First-principles data

Tb3Se4 (100) surface [#220] / r²SCAN+rVV10 / surface formation energy: 0.78 J m-2
Sr8Ta15PO48 [P1], (111) surface / r2SCAN / surface formation energy: 1.14 J m-2